a layer of sphalerite-structure AlGaN2 20 micrometres thick containing 2 × 10¹⁵ dopants per cubic centimetre was studied in Quantum ESPRESSO (PBE), where its breakdown voltage (BV) equals 3410 V, its maximum field strength at breakdown equals 2.12 MV/cm, its log10 of the tunneling current density at breakdown equals -8.66 A/cm² and its field strength for an electron impact ionisation rate of 10⁴ per cm equals 3.22 MV/cm.
Al3GaSb4 (1.45 µm, 1e15 cm⁻³ doping) was studied in VASP (PBE), where its breakdown voltage (BV) equals 31.1 V, its log10 of the tunneling current density at breakdown equals -10.7 A/cm², its electron ionization threshold energy equals 2.31 eV and its electron drift speed at breakdown equals 0.512 10⁷ cm/s.
Within VASP (PBE), a 20 µm thick 2H-BP layer with a doping concentration of 7 × 10¹⁵ cm⁻³ is found to have a breakdown voltage (BV) of 336 V, a maximum field strength at breakdown of 0.972 MV/cm and a field strength for an electron impact ionisation rate of 10⁴ per cm of 1.13 MV/cm.
a GaP film of thickness 1.8 µm and doping density 1 × 10^16 cm^-3 was studied in diode avalanche simulation with ionisation coefficients from HSE06-matched PBE bands and PBE phonons, where its breakdown voltage (BV) equals 78.1 V.
AlIn3P4 (0.7 µm, 1e15 cm⁻³ doping) was studied in VASP (mBJ), where its breakdown voltage (BV) equals 47.8 V and its electron ionization threshold energy equals 3.37 eV.
Within Quantum ESPRESSO (PBE), a layer of sphalerite-structure Al3GaN4 10 micrometres thick containing 2 × 10¹⁵ dopants per cubic centimetre is found to have a breakdown voltage (BV) of 2270 V, a log10 of the tunneling current density at breakdown of -11.3 A/cm², an electron drift speed at breakdown of 1.10 10⁷ cm/s and an impact ionisation threshold for holes of 3.97 eV.
Within Quantum ESPRESSO (PBE), 2H-Al3GaN4 with a thickness of 10 µm and a doping density of 2.9 × 10¹⁶ cm⁻³ is found to have a breakdown voltage (BV) of 1650 V, a maximum field strength at breakdown of 4.53 MV/cm, a log10 of the tunneling current density at breakdown of -4.92 A/cm², a field strength for an electron impact ionisation rate of 10⁴ per cm of 5.21 MV/cm and an electron drift speed at breakdown of 0.875 10⁷ cm/s.
Within Quantum ESPRESSO (PBE), 10 µm of 3C-BN, doped to 5e16 cm⁻³ is found to have a breakdown voltage (BV) of 1020 V, a field strength for an electron impact ionisation rate of 10⁴ per cm of 7.22 MV/cm and an impact ionisation threshold for holes of 6.37 eV.
Within VASP (mBJ), a 40 µm thick 2H-GaN layer with a doping concentration of 2 × 10¹⁵ cm⁻³ is found to have a breakdown voltage (BV) of 6160 V and a field strength for an electron impact ionisation rate of 10⁴ per cm of 4.12 MV/cm.
Within VASP (mBJ), 1 µm of GeSi, doped to 1e15 cm⁻³ is found to have a breakdown voltage (BV) of 30.1 V, an electron drift speed at breakdown of 0.781 10⁷ cm/s and a field at which the hole impact ionization coefficient reaches 10⁴ cm⁻¹ of 0.316 MV/cm.
2H-AlN with a thickness of 5 µm and a doping density of 3 × 10¹⁶ cm⁻³ was studied in PBE bands corrected to HSE06 with PBE electron-phonon scattering, in energy-diffusion and device equations, where its breakdown voltage (BV) equals 2810 V and its maximum field strength at breakdown equals 7.24 MV/cm.
Within VASP (PBE), (GeSi)(Si) (0.8 µm, 2e15 cm⁻³ doping) is found to have a breakdown voltage (BV) of 20.0 V, an electron drift speed at breakdown of 0.891 10⁷ cm/s and a field at which the hole impact ionization coefficient reaches 10⁴ cm⁻¹ of 0.263 MV/cm.
20 µm of 2H-AlGaN2, doped to 2.2e16 cm⁻³ was studied in VASP (PBE), where its breakdown voltage (BV) equals 1310 V, its maximum field strength at breakdown equals 3.46 MV/cm, its log10 of the tunneling current density at breakdown equals -3.94 A/cm² and its impact ionisation threshold for holes equals 4.01 eV.
Within diode avalanche simulation with ionisation coefficients from HSE06-matched PBE bands and PBE phonons, GaAs (0.92 µm, 1e15 cm⁻³ doping) is found to have a breakdown voltage (BV) of 28.6 V.
Within VASP (PBE), AlSb (0.65 µm, 1e15 cm⁻³ doping) is found to have a breakdown voltage (BV) of 18.9 V, an electron ionization threshold energy of 2.19 eV and an electron drift speed at breakdown of 0.614 10⁷ cm/s.
Within VASP (mBJ), a 10 µm thick 2H-C layer doped at 1 × 10¹⁶ cm⁻³ is found to have a breakdown voltage (BV) of 1930 V and an electron drift speed at breakdown of 1.45 10⁷ cm/s.
Within VASP (PBE), a 10 µm 4H-SiC drift layer doped at 2×10¹⁵ cm⁻³ is found to have a breakdown voltage (BV) of 1530 V, an electron drift speed at breakdown of 0.888 10⁷ cm/s and an impact ionisation threshold for holes of 3.27 eV.
Within VASP (mBJ), Ga2AsP (1.7 µm, 1e15 cm⁻³ doping) is found to have a breakdown voltage (BV) of 75.1 V, an electron ionization threshold energy of 3.16 eV and an electron drift speed at breakdown of 0.580 10⁷ cm/s.
1.4 µm of Al3InP4, doped to 3e16 cm⁻³ was studied in diode avalanche simulation with ionisation coefficients from HSE06-matched PBE bands and PBE phonons, where its breakdown voltage (BV) equals 72.5 V.
Within VASP (PBE), 1.6 µm of AlGaAs2, doped to 1e15 cm⁻³ is found to have a breakdown voltage (BV) of 49.6 V, a log10 of the tunneling current density at breakdown of -10.1 A/cm² and an electron ionization threshold energy of 2.54 eV.
a layer of sphalerite-structure AlN 20 micrometres thick containing 4 × 10¹⁵ dopants per cubic centimetre was studied in VASP (mBJ), where its breakdown voltage (BV) equals 6250 V, its maximum field strength at breakdown equals 3.99 MV/cm and its field strength for an electron impact ionisation rate of 10⁴ per cm equals 3.99 MV/cm.
Within diode avalanche simulation with ionisation coefficients from HSE06-matched PBE bands and PBE phonons, In4AsP3 (0.8 µm, 1e15 cm⁻³ doping) is found to have a breakdown voltage (BV) of 35.5 V.
Within VASP (mBJ), Al2Ga2As3Sb (1.12 µm, 1e15 cm⁻³ doping) is found to have a breakdown voltage (BV) of 40.8 V, an electron ionization threshold energy of 2.75 eV and an electron drift speed at breakdown of 0.472 10⁷ cm/s.
2H-Al2GaInN4 with a thickness of 7 µm and a doping density of 1 × 10¹⁶ cm⁻³ was studied in Quantum ESPRESSO (PBE), where its breakdown voltage (BV) equals 1550 V, its log10 of the tunneling current density at breakdown equals 4.15 A/cm², its field strength for an electron impact ionisation rate of 10⁴ per cm equals 3.15 MV/cm and its impact ionisation threshold for holes equals 2.67 eV.